Q: What does r2SCAN+rVV10 give for a bilayer of MoSSe (S-Mo-Se from the bottom) on MoSSe (Se-Mo-S from the bottom) with its upper layer shifted 1/6 of the cell's long diagonal from AbA AbA stacking (under a vertical pressure of 2 GPa, sites lettered from the bottom, anions in capitals, AbA BcB is at 1/3) (remark: not checked against measurements)?
A: The relative stacking enthalpy (AbA BcB set to zero) is 86.93 meV per unit cell, the perpendicular distance between facing atomic planes of neighbouring layers is 3.195 Å and the potential step (top vacuum minus bottom vacuum) is -17.9 mV.